DFT results

Crystal	System	Functional	Remark	Energy above the polar Pca2_1 film [meV per formula unit]
antipolar Pbca phase of ZrO2 with Sc substituted on 6.25% of the cation sites and 1.56% of the O sites vacant for charge compensation	film constrained in plane to the (001) net of the polar phase, biaxially strained by +2%, own lowest-energy orientation, alloy modeled by one Zr30Sc2O63 SQS	DFT-r2SCAN	not checked against measurements	-13.2
antipolar orthorhombic (Pbca) Hf0.5Zr0.5O2 with Ca on 3.12% of the cation sites and compensating vacancies on 1.56% of the O sites	clamped to the polar phase's (001) plane at -1% biaxial strain, in its own lowest orientation, one quasi-random Zr16Hf15CaO63 cell	HSE06 on r2SCAN+rVV10 geometries	not checked against measurements	-15.2
antipolar Pbca phase of ZrO2	lattice-matched to the polar phase's (001) plane under 0% biaxial strain, in its own preferred orientation by energy	DFT-r2SCAN	not checked against measurements	-8.9
Sc-doped monoclinic Hf0.5Zr0.5O2 (P21/c) with Sc on 6.25% of cation sites and charge-compensating vacancies on 1.56% of O sites	film constrained in plane to the (001) net of the polar phase, biaxially strained by +2%, own lowest-energy orientation, alloy modeled by one Hf15Zr15Sc2O63 SQS	DFT-PBEsol	not checked against measurements	-86.6